| Crystal | System | Functional | Remark | net Bader charge on the reacting S atom at the saddle point [e] | net Bader charge on the reacting F atom at the saddle point [e] | net Bader charge on the reacting H atom at the saddle point [e] |
|---|---|---|---|---|---|---|
| sphalerite-type ZnS(110) with one H2S per topmost Zn, of which one third are split into SH and H | etch step *Zn + *SH + HF(g) → *Zn-F + H2S(g) (HF turning SH into H2S), 1.22 nm^2 surface supercell | r²SCAN+rVV10 | the reference surface relaxed to a lower form; the saddle covers only a later part of the step | -0.41 | -0.75 | 0.41 |